Calculations on V7Os6C8 (P6/m) with DFT (PBE) yield a unit-cell edge length a of 9.329 angstrom and a unit-cell parameter c of 2.863 angstrom.

Calculations on Cr2Se3 (R-3) (+2.25% uniaxial strain along [0001], other dimensions held) with SevenNet-0 (machine-learned potential) yield a strain energy E_s of 2.326 meV per atom and an applied uniaxial stress (σ > 0 for tension) of 1.619 GPa.

With PBE+D3(BJ), we obtain for FNbP (P-6m2) a ΔH_f of -1.00 eV atom⁻¹.

Calculations on Co3MgO4 (Pmm2) (under an applied pressure of 10 GPa) with DFT (PBEsol) yield an atomic volume of 9.8 Å^3/atom.

Calculations on CsLi3S2 (P-3m1) (+1% biaxial strain in the (0001) plane) with r2SCAN meta-GGA yield a conduction-band effective mass of 0.45 m_0.

With r2SCAN meta-GGA, we obtain for Cd4SSeTe2 (P3m1) (biaxially strained by -0.75% in the (0001) plane) an ε_⊥ (normal to the (0001) plane) of 0.649 %.

With r2SCAN meta-GGA, we obtain for NiS (Fm-3m) (-0.5% biaxial strain in the (001) plane) a DOS(E_F) of 0.608 states/eV per atom, a mean Fermi velocity ⟨v_F⟩ of 7.239 10⁵ m/s, a strain energy E_s of 0.801 meV per atom and an average in-plane stress (tensile positive) of -1.644 GPa.

With PET-OMat-S (machine-learned potential), we obtain for TiTaGe2Si2 (F222) (-2.25% uniaxial strain along [100]) a strain energy E_s of 6.359 meV per atom and an applied uniaxial stress (σ > 0 for tension) of -6.058 GPa.

Calculations on GaGdNi3Y2 (Cmcm) with PBE+U yield a ΔH_f of -0.51 eV atom⁻¹.

Calculations on orthorhombic PtSi with revPBE yield an electronic density of states near the Fermi level (within about 0.2 eV) of 0.245 states/eV per atom.

Calculations on Sn3S2Se4 (C2/m) (C2/m order with 33% unlike pairs) with DFT-LDA (remark: doubtful: it includes the strain energy of another functional's geometry) yield a ΔE relative to the C2/m ordered structure (56% unlike pairs) of -1.098 meV per atom.

Calculations on SiZr (P63/mmc) (biaxially strained by -1.6% in the (0001) plane) with DFT (PBEsol) (remark: doubtful: the k-mesh, or the interpolation on it, may be too coarse) yield an electronic density of states near the Fermi level (within about 0.2 eV) of 0.411 states/eV per atom and a mean Fermi velocity ⟨v_F⟩ of 3.805 10⁵ m/s.

Calculations on SSe3V2 (P3m1) with DFT (PBEsol) yield an electronic density of states near the Fermi level (within about 0.2 eV) of 0.417 states/eV per atom, a spin polarization near the Fermi level of -31.85 % and a maximum atom-resolved spin moment of 0.873 μ_B.

With MACE-MPA-0 (machine-learned potential), we obtain for CdMn4O8Zn (F222) (biaxially strained by -1.5% in the (001) plane) (remark: doubtful) an atomic volume of 12.0 Å^3/atom.

With DFT (PBE), we obtain for Cu2GePbSe4 (I-4) (biaxially strained by -4.5% in the (001) plane) an ε_⊥ (normal to the (001) plane) of 5.934 %.

Calculations on Si2Sn (I-4m2) (biaxially strained by -0.75% in the (001) plane) with DFT (PBEsol) yield a unit-cell edge length a of 4.070 angstrom, a unit-cell parameter c of 17.55 angstrom, a density of 3.997 g/cm^3, an average nearest-neighbor distance ⟨d_NN⟩ of 2.479 angstrom, a distance from tin to the closest atom in its first coordination shell of 2.556 angstrom and a longest Sn–neighbour distance in the first coordination sphere of 2.566 angstrom.

With PET-OMat-S (machine-learned potential), we obtain for H2PbSnV2 (Pmm2) a minimum optical phonon frequency ω_min at the Γ point (imaginary modes negative) of 83.05 cm-1.

Calculations on GeO8SiW2 (C2/m) with PET-MAD-S 1.6 (machine-learned potential) (remark: without LO-TO splitting) yield a top zone-centre optical mode of 849 cm-1.

With DFT (PBE), we obtain for Al7As6P (R3m) (+2.4% [0001] uniaxial strain) a mean strain normal to the load axis of -0.442 %.

Calculations on Ba2OPbSr (P4/mmm) (biaxially strained by +3.6% in the (001) plane) with DFT (PBEsol) (remark: doubtful) yield a strain energy E_s of 16.04 meV per atom.

With PBE0@PBE, we obtain for CdI4Pb (P3m1) a calculated band gap of 3.26 eV.

Calculations on HfNbSe8V2 (P2/m) with DFT-LDA (remark: doubtful: the cells may differ in a second way, such as a distortion that only some of them made, so their differences needn't come from the stated change) yield an electronic density of states near the Fermi level (within about 0.4 eV) of 0.628 states/eV per atom, a spin polarization near the Fermi level of 23.42 % and a maximum atom-resolved spin moment of 0.832 μ_B.

With HSE06@PBE, we obtain for AsGa (-3% [111] uniaxial strain) a calculated band gap of 0.63 eV. Experiment gives unstrained AsGa (F-43m) a band gap of 1.43 eV (bulk).

Calculations on Ga8P3As5 (R3m) with DFT (PBEsol) yield a harmonic mean of the directional hole effective masses of 0.140 m_0.

With DFT (PBEsol), we obtain for cubic KO3Ta a conduction-band effective mass of 0.40 m_0. As measured, it has an electron mass of 0.8 m_e (perovskite, density-of-states, Seebeck coefficient).

Calculations on CoRu (C2/m) with MACE-MPA-0 (machine-learned potential) yield a modulus of rigidity (Hill average) of 128.0 GPa, a Hill-averaged Young's modulus of 328.8 GPa, a ν (Hill average) of 0.285, a polycrystalline longitudinal sound velocity of 6.286 km/s, a transverse acoustic velocity v_T in polycrystalline form of 3.448 km/s and an elastic-constant Debye temperature T_D of 495.2 K.

With DFT (PBEsol), we obtain for Bi2Fe2Rb (I4/mmm) (↑↓↑↓ spin stacking of (110) planes) a density of 8.210 g/cm^3 and an average nearest-neighbor distance ⟨d_NN⟩ of 2.827 angstrom.

Calculations on GaAlNSb (P3m1) with LAK yield an electronic density of states near the Fermi level (within about 0.2 eV) of 0.331 states/eV per atom.

With PBE+U, we obtain for Eu2In8Ir (P4/mmm) an atomic volume of 25.7 Å^3/atom.

Calculations on Cl6GeK2Sn (Pm) (biaxially strained by -1.5% in the (100) plane) with DFT (PBEsol) (remark: doubtful) yield a harmonic mean of the directional hole effective masses of 0.842 m_0.

Calculations on NbNiSi (F-43m) with DFT (PBEsol) yield a ΔH_f of -0.43 eV atom⁻¹.

With r2SCAN meta-GGA, we obtain for MoTa2 (Fmmm) an electronic density of states near the Fermi level (within about 0.2 eV) of 0.831 states/eV per atom and a mean Fermi velocity ⟨v_F⟩ of 6.003 10⁵ m/s.